Simulation summary

| Compound | Space group | Theory | Result |
|---|---|---|---|
| MnSiN2 | #33 | r2SCAN shifted to the HSE06 gap | refractive index n along [100] at λ = 589 nm 2.29; index of refraction for b-polarized light (589 nm) 2.27; real part of the refractive index for E ∥ c at 589 nm 2.29 |
| K2ReBr5Cl | #107 | r2SCAN+rVV10 shifted to the HSE06 gap | refractive index perpendicular to the c axis at 589 nm 2.08; real part of the refractive index for E ∥ c at 589 nm 2.03 |
| Li2Cd3(SeO3)4 | #2 | r2SCAN shifted to the HSE06 gap | refractive index for 589 nm light polarised at an angle of 25° to the a-axis 1.81; n(589 nm, E nearly ⊥ ac) 1.86; index of refraction at 589 nm for light polarized 22° from the c-axis 1.87 |
| Cs4Bi2CuCl12 | #12 | r2SCAN+rVV10 shifted to the HSE06 gap | refractive index for 589 nm light polarised at an angle of 30° to the a-axis 1.81; index of refraction at 589 nm for light polarized 26° from the c-axis 2.06; refractive index at 589 nm for light polarized at 38° to b 2.82 |
| Ca2ZnBi2 | #14 | r2SCAN+rVV10 shifted to the HSE06 gap | index of refraction at 589 nm for light polarized 33° from the c-axis 4.45; index of refraction for b-polarized light (589 nm) 4.82; refractive index for 589 nm light polarised at an angle of 33° to the a-axis 4.81 |
| Cs2Pd3Te4 | #69 | r2SCAN+rVV10 shifted to the HSE06 gap | refractive index n along [100] at λ = 589 nm 4.67; index of refraction for b-polarized light (589 nm) 4.50; real part of the refractive index for E ∥ c at 589 nm 3.92 |
| KAg2GeF8 | #2 | r2SCAN shifted to the HSE06 gap | index of refraction at 589 nm for light polarized 8° from the c-axis 0.76; refractive index for 589 nm light polarised at an angle of 23° to the a-axis 1.55; refractive index at 589 nm for light polarized at 18° to b 1.66 |
| Ag3AsO4 | #15 | r2SCAN shifted to the HSE06 gap | refractive index for 589 nm light polarised at an angle of 45° to the a-axis 2.26; index of refraction for b-polarized light (589 nm) 2.37; index of refraction at 589 nm for light polarized 20° from the c-axis 2.37 |